crystal & symmetry & theory & result \\
\hline
CsGaHP3O10 & P2/c & r2SCAN + SOC & spin-splitting energy ΔE (VB) 0.00 meV; valence-band spin-splitting coefficient α 0.00 eV Å; conduction-band spin splitting Δc 0.00 meV; spin-splitting coefficient αCB 0.00 eV Å \\
alpha-lithium alanate & - & r2SCAN + SOC & spin-splitting energy ΔE (VB) 0.00 meV; valence-band spin-splitting coefficient α 0.00 eV Å; conduction-band spin splitting Δc 0.00 meV; spin-splitting coefficient αCB 0.00 eV Å \\
Fr2O5Se2 & Cm & r2SCAN + SOC & spin-splitting energy ΔE (VB) 13 meV; valence-band spin-splitting coefficient α 0.11 eV Å; conduction-band spin splitting Δc 8 meV; spin-splitting coefficient αCB 0.05 eV Å \\
Cs2AgAuH6 & I4/mmm & r2SCAN + SOC & spin-splitting energy ΔE (VB) 0.00 meV; valence-band spin-splitting coefficient α 0.00 eV Å; conduction-band spin splitting Δc 0.00 meV; spin-splitting coefficient αCB 0.00 eV Å \\
AlBiSe3 & Ama2 & r2SCAN + SOC & spin-splitting energy ΔE (VB) 77 meV; conduction-band spin splitting Δc 63 meV; spin-splitting coefficient αCB 0.73 eV Å \\
Li3CaReN3 & R-3 & r2SCAN + SOC & spin-splitting energy ΔE (VB) 0.00 meV; valence-band spin-splitting coefficient α 0.00 eV Å; conduction-band spin splitting Δc 0.00 meV; spin-splitting coefficient αCB 0.00 eV Å \\
Tl2UO2Cl4 & C2/m & r2SCAN + SOC & spin-splitting energy ΔE (VB) 0.00 meV; valence-band spin-splitting coefficient α 0.00 eV Å; conduction-band spin splitting Δc 0.00 meV; spin-splitting coefficient αCB 0.00 eV Å \\
C4H8CdO6 & P2_1/c & r2SCAN + SOC & spin-splitting energy ΔE (VB) 0.00 meV; valence-band spin-splitting coefficient α 0.00 eV Å; conduction-band spin splitting Δc 0.00 meV; spin-splitting coefficient αCB 0.00 eV Å \\